Calculations on an O atom (neighbours In at 2.15 Å (which has 5 O), In at 2.21 Å (6 O), In at 2.26 Å (6 O), In at 2.45 Å (5 O)) in indium zinc oxide (amorphous, 1 In per 1 Zn) (pristine structure from quench run 2) with HSE06 ΔSCF on r²SCAN geometries (remark: not checked against measurements; a learned potential made the glass) yield an oxygen 1s core-level binding energy minus its mean value in the film without defects of -0.18 eV.

Calculations on the oxygen-transfer redox reaction MoCl4(g) + N2O(g) → MoOCl4(g) + N2(g) with ωB97X-D3(BJ) yield a change in entropy from reactants to products at 298 K and 1 bar of -20.8 J/(mol K) and a change in zero-point energy on reaction of -4.6 kJ/mol.

With r²SCAN ΔSCF on r²SCAN+rVV10 geometries, we obtain for a C atom (in C4H10Ga; bonded to 3 H and C; one of 2 alike) of reacted GaEt3 (split into C4H10Ga (on Al and Ni) and C2H5 (on Al and Ni)) on pristine NiAl(110) (coverage 1.08 × 10¹⁴ cm⁻²) (remark: not checked against measurements; other products may be lower) a C 1s binding energy shift relative to C bonded to 3 H and C in gas-phase triethylgallium, after adding the work function of the adsorbate-free surface of -0.97 eV, an initial-state part of the C 1s shift (relative to C bonded to 3 H and C in gaseous GaEt3, after adding the adsorbate-free surface's work function) of 0.85 eV and a final-state (screening) part of the C 1s shift (relative to C bonded to 3 H and C in gaseous GaEt3, after adding the adsorbate-free surface's work function) of -1.82 eV.

Calculations on the gas-phase dissociative electron attachment e⁻ + iPr-amd → (CH3)2CHNC(CH3)N⁻ + iPr (parent molecule: the neutral radical of the N,N'-diisopropylacetamidinato ligand) with r²SCAN-D4//ωB97X-D3(BJ) (remark: not checked against measurements) yield a reaction threshold energy from thermochemistry at 0 K of 1.02 eV.

With LAK on r²SCAN geometries, we obtain for an O atom (bonded to 1 In and 3 Zn; 3.45 Å from the defect) at an O vacancy holding two H (charge +2; as one H on metal and a hydroxyl; the missing O was bonded to 3 In and 1 Zn; nearest metals In at 2.0 Å, In at 2.5 Å, In at 2.6 Å, Zn at 2.6 Å and In at 3.6 Å) in a-In–Ga–Zn–O with cation ratio In:Ga:Zn = 5:1:3 (remark: such values missed their lab check; a learned potential made the glass) a ¹⁷O quadrupole coupling constant (C_Q) of 2.97 MHz.

Calculations on Ti(OMe)4 adsorbed on bare Rh(111) (molecularly adsorbed at 1.01 per nm²) with rev-vdW-DF2 (remark: the same calculation in r2SCAN+rVV10 missed its lab check; counts from the monomer, though the vapour can be largely dimers) yield a ΔE_ads (negative means binding) of -1.94 eV.

With HSE06 (relaxed in HSE06), we obtain for an O vacancy in amorphous In-Ga oxide (In:Ga = 3:1) (180-atom sample no. 3) (remark: a learned potential made the glass; not checked against measurements) a percolation threshold energy for long-range hopping above the most stable site, charge state +2 of 1.34 eV.

With r²SCAN-D4/SMD//B3LYP-D4, we obtain for the aqueous Si-N bond-breaking etch reaction between two HF molecules and the Si(NH2)3-NHSiH3 cluster model of SiN_x (reactants plus 3 explicit H2O, preformed etchant complex conc. 1 M, associative mechanism) (remark: this method missed its lab check; probably overstates the barrier, as another protonated group would leave first; ωB97M-V's Si-N barriers are far below those from measured etch rates) a ΔG‡(25 °C, largest rise from reactants or any earlier minimum) of 46.0 kJ/mol and a per-bond log10 TST rate (rate in s⁻¹) for 1 M preassociated etchant at T = 25 °C of 4.7.

With HSE06, we obtain for wurtzite Al0.75Sc0.25N with Ca on 8.33% of the cation sites and Ti on 8.33% of the cation sites (stress-free, one quasi-random Al28Sc12Ti4Ca4N48 cell, single domain) (remark: not checked against measurements) a piezoelectric tensor element e33 of 2.36 C m⁻², a piezoelectric tensor element e31 of -0.63 C m⁻², a piezoelectric tensor element e15 of -0.25 C m⁻² and an e31,eff of a substrate-clamped thin film of -2.10 C m⁻².

Calculations on the reaction Hf(NMe2)4 → C8H23HfN4* + H* (by C-H scission; Hf(NMe2)4 = tetrakis(dimethylamido)hafnium) at a full inhibitor layer of butylamine (bound by BuNH2 → C4H10N* + ½ H2; 2.5 per nm²), less one molecule per cell, on clean Ru(0001) (1.57 nm² supercell, gas pressure 10 Pa) with transition-state theory on rev-vdW-DF2//r²SCAN+rVV10 (remark: not checked against measurements; with estimated vibrations) yield an Arrhenius activation energy referenced to the adsorbed state at 250 °C of 0.35 eV, a log10 of the surface reaction rate constant relative to the adsorbed state, k in s⁻¹, T = 250 °C of 9.8, a log10(k_−1/s⁻¹) for the reverse step at 250 °C of 3.7 and a log10 γ (γ = reaction probability per collision) at 250 °C of -0.6.

With LAK, we obtain for N on the O site of o-Hf0.5Zr0.5O2 sandwiched between TiN(111) electrodes having 5.6 more O per nm² (at interface 2, 1.3 Å away from the last atomic plane of the electrode, bonded to 3×Ti and 1×Zr, 6.3×10¹³ cm⁻²) (remark: one site in one model; not checked against measurements) a ΔE_f at the gate-electrode Fermi level, N2 and O2 molecules as references of 2.27 eV.

Calculations on the band of the rock of SH2 bonded to Zn (mixed with the bend of SH bonded to Zn; the lower in wavenumber of 2 such; 3 modes per cell) on one-third dissociated H2S monolayer on zinc-blende ZnS(110) (one molecule per surface Zn, fragments SH and H) (1.2 nm² supercell) with PBEsol yield a harmonic freq. (intensity-weighted avg.) of 626 cm-1.

With PBEsol on HSE06 geometries, we obtain for the Si_Hf-N_O associate in monoclinic hafnium oxide (charge +2, spin 1/2, on the O site with 3 Hf at a mean 2.08 Å, about C1 symmetry, nucleus: Hf with 6 O at 2.04 to 2.24 Å and 1 N at 2.22 Å, 2.22 Å from the atom with the most spin) (remark: the isotropic part lacks core polarization) a ¹⁷⁷Hf Fermi contact hyperfine interaction of -8.94 MHz and a dipolar ¹⁷⁷Hf hyperfine coupling constant T (A∥ = a_iso + 2T) of -0.55 MHz.

With r²SCAN+rVV10, we obtain for structurally rearranged fluorine-bearing amorphous SiO2 with 2.1 oxygen atoms per square nanometer each replaced by 2 F (surface unit cell of 1.45 nm²) (remark: one patch of a glass that a learned potential made) a vacuum-referenced VBM of the slab's upper half of -9.36 eV and a lowest unoccupied eigenvalue of the upper half of the slab, aligned to the vacuum level of -2.47 eV.

Calculations on a Ga atom (with a share of the trapped electrons; neighbours O at 1.96, 2.04, 2.10 and 2.20 Å; nearest metal In at 2.74 Å; 3.24 Å from the defect) at interstitial H (charge -1; as a hydroxyl; nearest metals Ga at 2.5 Å, Ga at 2.7 Å, In at 2.8 Å, Ga at 3.2 Å and Zn at 3.2 Å) in amorphous form of InGaZnO4 with HSE06 ΔSCF on r²SCAN geometries (remark: not checked against measurements; a learned potential made the glass; it may ionize in a larger cell; metals trap two of the electrons, and in HSE06 such forms are almost never as stable as charge +1; includes a lasting rearrangement of the glass; without the cell's charged background, about 0.2 eV higher per unit of positive charge) yield a gallium 2p core-level binding energy minus its mean value in the film without defects of -0.60 eV.

Calculations on gaseous SiHFI (name: fluoroiodosilyl radical) with ωB97M-V without VV10//ωB97X-D3(BJ) (remark: not checked against measurements) yield a mean static electronic polarisability of 9.66 Å^3.

With ωB97M-V/SMD//B3LYP-D4 with no outer waters, we obtain for the aqueous half-reaction [CrO3F]⁻ + 2 H2O + 3 H⁺ + 3 e⁻ ⇌ [CrF(OH)3(H2O)2]⁻ (remark: this method missed its lab check; the method's mean absolute error on like measurements is 0.49 V) a standard redox potential (vs. SHE) of 1.15 V.

With CCSD(T)//ωB97X-D3(BJ), we obtain for the gas-phase dissociative ionization e⁻ + GaH3(CO) → GaH2(CO)⁺ + H + 2 e⁻ (remark: not checked against measurements) a reaction threshold energy from thermochemistry at 0 K of 9.98 eV.

Calculations on the gas-phase reaction SiH2Me2 → SiHMe2 + H with PBE0-D3(BJ) yield a DH_298 (bond dissociation enthalpy) of 371.0 kJ/mol and a ΔS(298 K, 1 bar) for the reaction of 125 J/(mol K).

Calculations on the Ga_Si defect in 4H-silicon carbide (4H polytype, charge 0, spin 1/2, on the hexagonal site of Si, about C1 symmetry, nucleus: Ga with 4 C at 1.98 to 2.06 Å, part of the defect, 2.06 Å from the atom with the most spin) with PBEsol on HSE06 geometries yield a nuclear quadrupole coupling constant (NQCC) of gallium-69 of 20.0 MHz and a ∫(ρ↑ − ρ↓) dV over the atom's Voronoi cell of 0.020 electrons.

Calculations on the Sr_Ta defect in B-tantalum pentoxide (μ_i = μ_i(pure element) for every species) with HSE06 (remark: a hybrid suits this metal reservoir poorly; not checked against measurements) yield a ΔH_f (E_F = E_VBM + E_g/2) of 5.68 eV, a stable charge state q at midgap E_F of -3 e, a formation energy (charge +3, Fermi level at VBM) of 4.55 eV, a formation energy (charge +1, Fermi level at VBM) of 6.12 eV, a formation energy (charge -1, Fermi level at VBM) of 8.99 eV and a formation energy (charge -3, Fermi level at VBM) of 12.82 eV.

With PBEsol, we obtain for tetragonal BaGa4 (I4/mmm) (r2SCAN-relaxed structure) a Sharvin conductance per unit area through the (001) plane of 0.286 ×10¹⁵ S/m², a Sharvin conductance per unit area through the (100) plane of 0.462 ×10¹⁵ S/m², a Sharvin conductance per unit area through the (110) plane of 0.421 ×10¹⁵ S/m², a Sharvin conductance per unit area through the (101) plane of 0.445 ×10¹⁵ S/m² and a Sharvin conductance per unit area through the (111) plane of 0.414 ×10¹⁵ S/m².

Calculations on the H_i defect in hafnon (hafnium silicate) with r²SCAN with HSE06 band edges (remark: a lower state may be missing) yield a maximum stable charge state of 1 e and a q_min (lowest stable charge state) of -1 e.

Calculations on monolayer PtSe2 on monolayer GaSe in antiparallel AbbA AcB stacking (stacking sequence read from the bottom up, capital letters denote anions, lattice-matched by strain) with LDA (remark: not checked against measurements) yield a stacking energy relative to AbbA BaC of 68.66 meV per unit cell, a van der Waals gap (distance between facing atomic planes) of 3.733 Å and an electrostatic potential offset between vacuum plateaus (top minus bottom) of -93.7 mV.